Calculated properties

Au4MnGa in Cmmm by HSE12 -> average volume per atom 17.0 A^3/atom
V$_{3}$Ru$_{2}$ in P4/mmm by r²SCAN -> average volume per atom 13.3 A^3/atom